| Compound | Symmetry | System | Method | Remark | Energy of substitution [eV] |
|---|---|---|---|---|---|
| Hf₅Si₃ | P6₃/mcm | Sn substitutional on Si, 1 in 18 | vdW-DF3-opt1 | doubtful: it includes the strain energy of another functional's geometry | 1.1 |
| YRh3B2 | P6/mmm | S substituting for B, 1 in 12 | GGA-PBEsol | - | 0.0 |
| Pt₂S₂SeTe | Cm | Cr substitutional on Pt (next to 1 S, 2 Se and 3 Te), 1 in 12 | r²SCAN | doubtful: it includes the strain energy of another functional's geometry | -0.3 |
| GaCa₃O | Pm3̄m | Hg substitutional on Ga, 1 in 7 | r²SCAN | - | -0.1 |
| Co₂Ti₂Y | I4/mmm | Fe substitutional on Co, 1 in 10 | LDA | doubtful: it includes the strain energy of another functional's geometry | 0.3 |
| ScTa2Fe9 | C2/m | Pb substituting for Ta, 1 in 6 | HSE | doubtful | 0.5 |
| Ti2Sn | P63/mmc | Co substituting for Sn, 1 in 12 | HSE | doubtful: it includes the strain energy of another functional's geometry | 1.7 |
| Sc₄CSb₂ | I4/mmm | Sn substitutional on Sb, 1 in 10 | r²SCAN | - | 0.4 |
| Sc₄C₃ | I4̄3d | Na substitutional on Sc, 1 in 16 | r²SCAN | doubtful | 4.4 |
| CuLa₂SbS₅ | Ima2 | Bi substitutional on Sb, 1 in 4 | HSE | - | 0.0 |
| Pd₅PtAs | P4/mmm | Ga substitutional on As, 1 in 4 | SevenNet-l3i5 (machine-learned potential) | - | -0.3 |
| Al₃CuNi₃Pt | P4mm | Fe substitutional on Pt, 1 in 4 | PET-OMat-S (machine-learned potential) | - | 1.4 |